Mn1 O7 Sb1 Y2 (space group Imma, No. 74) by r2SCAN+U (remark: has imaginary modes) => most imaginary phonon frequency -154 cm-1
As1 Ir1 P1 (space group P21/c, No. 14) by HSE06+SOC => undoped conductivity over relaxation time (best conducting, 600 K) 2.7e-05 ×10¹⁸ per Ω m s, undoped conductivity over relaxation time (best conducting, 900 K) 0.0037 ×10¹⁸ per Ω m s, undoped conductivity over relaxation time (second, 600 K) 2.1e-05 ×10¹⁸ per Ω m s, undoped conductivity over relaxation time (second, 900 K) 0.0028 ×10¹⁸ per Ω m s, undoped conductivity over relaxation time (third, 600 K) 1e-05 ×10¹⁸ per Ω m s, undoped conductivity over relaxation time (third, 900 K) 0.0016 ×10¹⁸ per Ω m s
strontium lanthanum aluminate (space group I4mm, No. 107), at 300 K by DFT (r2SCAN) => frequency below which heat is carried (50%) 70 cm-1, frequency below which heat is carried (90%) 394 cm-1
ordered In0.25Al0.75Te (space group P63mc, No. 186), at 600 K by r2SCAN+rVV10 => lattice thermal conductivity 4.1 W/(m K), isotopically pure lattice thermal conductivity 4.3 W/(m K), lattice thermal conductivity in 100 nm grains 2.9 W/(m K), lattice thermal diffusivity 3.3 mm²/s, isochoric heat capacity 1.26 MJ/(m³ K), heat capacity weighted anharmonic linewidth percent of frequency 1.7
C16H12CoN2O6 (space group P21/c, No. 14), inner-shell 1s electrons of O atoms, reference: IrO2, in space group 136 by DFT (r2SCAN) => binding energy from the valence band top 531.62 eV, binding energy shift 1.62 eV, initial state part of the shift -1.08 eV, screening part of the shift 2.70 eV
Ag1 Cr3 O8 (space group C2/m, No. 12) by r2SCAN+U (remark: without LO-TO splitting) => top optical phonon 985 cm⁻¹
Pr2(C2O4)(HPO3)2·4H2O (space group P-1) by DFT (r2SCAN) => isochoric specific heat at 298 K 0.688 J/(g K)
Ruddlesden–Popper LiLaTiO4 by DFT (r2SCAN) => energy above hull 23 meV/atom, cohesive energy 6.39 eV/atom, density 4.98 g/cm³
Sr(SCN)2 (space group C2/c) by DFT (r2SCAN) => highest phonon frequency 2133 cm-1, highest longitudinal phonon frequency at gamma 2133 cm-1, mean phonon frequency 455 cm-1, Debye temperature of the mean phonon frequency 873 K, widest phonon gap 1269 cm-1, zero point energy 84.6 meV/atom
Ba2 Ca1 O6 Se1 (space group Fm-3m, No. 225) by DFT (r2SCAN) => strongest infrared line 445 cm-1, strongest infrared line's intensity 3151 km/mol, total infrared intensity 7445 km/mol, highest polar longitudinal frequency 680 cm-1
InCrVF6 (space group P312), at 300 K by r2SCAN+U => lattice thermal conductivity (a) 1.8 W/(m K), lattice thermal conductivity (b) 1.8 W/(m K), lattice thermal conductivity (c) 0.54 W/(m K)
Sr3ScIrO6 (space group R-3c) by DFT (r2SCAN) => nearest neighbours (Ir–O) 2.08 Å, nearest neighbours (Sc–O) 2.15 Å, nearest neighbours (Sr–O) 2.47 Å